Computed values

[AM05] MnLi₂N₂ in P3̄m1: net moment = 0.60 μB/atom
[PBE] Ni₃Fe₃CoMn in P4̄m2 (remark: not the ground state): net moment = 1.75 μB/atom
[LDA] CrVAs2Cl2 in P-6m2, +1% uniaxial strain along [11-20] (remark: doubtful): net moment = 0.07 μB/atom
[revTPSS] barium ferroniobate in P4/mmm, P4/mmm order with 67% unlike pairs: net moment = 0.46 μB/atom
[r²SCAN] Fe3Pt4Ni5 in Pmmm: net moment = 1.29 μB/atom
[MS2] AuMn in Pm-3m (remark: not the ground state): net moment = 2.15 μB/atom
[PBE] ordered VTa₀.₅Nb₀.₅O₄ in C2/m: net moment = 0.33 μB/atom
[HSE03] SbFeO₂F₂ in C2/c: net moment = 0.00 μB/atom
[optB88-vdW] NbTi₂LaO₇ in Cmcm: net moment = 0.16 μB/atom
[r²SCANh] sodium nickel dioxide in P1̄, on the lattice of NaMnO2: net moment = 0.00 μB/atom
[r²SCAN+rVV10] cobaltous chloride in P3̄m1, on the lattice of CoBr2: net moment = 1.00 μB/atom
[PBEsol] MnSbO₃ in R3m, -2% biaxial strain in the (0001) plane: net moment = 0.80 μB/atom